DFT results

When Pr2Ni12P7 (P-6) is calculated with r²SCAN, the ε_2 at 0.5 eV excluding the intraband (Drude) term is 92, the ε_2 at 0.75 eV excluding the intraband (Drude) term is 54, the ε_2 at 1 eV excluding the intraband (Drude) term is 42, the ε_2 at 1.25 eV excluding the intraband (Drude) term is 30, the ε_2 at 1.5 eV excluding the intraband (Drude) term is 20 and the ε_2 at 2 eV excluding the intraband (Drude) term is 14.
When C11H15N5O2 (P-1) is calculated with HSE06, the computed bandgap is 4.39 eV.
We ran r²SCAN on La3Rh2Cu2Si4 (Immm) and found that its Cu 3d electron count per atom (filled states) is 9.7, its occupied Cu 3d band centre relative to E_F is -3.46 eV, its Si 3p electron count per atom (filled states) is 3.0 and its occupied Si 3p band centre relative to E_F is -2.85 eV.
We ran r²SCAN on Mn3Ir4Al (Pmmm) and found that its Mn 3d partial density of states at the Fermi level per eV per Mn atom is 0.41, its Ir 5d partial density of states at the Fermi level per eV per Ir atom is 0.54 and its Al 3p partial density of states at the Fermi level per eV per Al atom is 0.044.
When CuPdSbSe3 (P212121) is calculated with r2SCAN+SOC, the hole-band spin splitting is 35 meV and the spin-orbit-induced spin splitting in the conduction band is 14 meV.
We ran r2SCAN+U on Li2MnRuO6 (C2) and found that its electron m* (∥ a) is 2.0 m_e and its electron effective mass along the b axis is 4.8 m_e.
We ran r2SCAN+rVV10 shifted to the HSE06 gap on CsSmZnTe3 (Cmcm) (remark: 4f levels left out) and found that its computed optical absorption onset relative to E_g is 0.16 eV, its direct absorption onset at α = 10 μm⁻¹ is 2.74 eV, its 589 nm absorption coefficient due to k-conserving transitions is 0.061 per μm and its ideal solar cell efficiency for a 0.5 μm thick absorber with direct absorption only is 16.9 %.
We ran r²SCAN on Na8Si7O18 (R-3m) and found that its splitting of the top two valence bands is 0.00 eV.
We ran r²SCAN on Y3Ag2Zn (P4/mmm) and found that its shortest Y–Zn bond length is 3.09 Å and its shortest Y–Ag bond length is 3.13 Å.
When NiPtF6 (Fm-3m) is calculated with r2SCAN+U shifted to the HSE06 gap, the direct absorption onset at α = 10 μm⁻¹ is 5.88 eV, the 589 nm absorption coefficient due to k-conserving transitions is 0.00 per μm and the ideal solar cell efficiency for a 0.5 μm thick absorber with direct absorption only is 0.0 %.
When Sc12Ni5In (Immm) is calculated with r²SCAN, the width of the energy range where the principal components of Re ε differ in sign is 0.00 eV and the average interband ε₂ between 800 and 2500 nm is 37.
We ran r²SCAN on ZrNi5B2 (Immm) and found that its average net Bader charge per Zr atom is 1.82 e, its average net Bader charge per Ni atom is -0.18 e and its average net Bader charge per B atom is -0.45 e.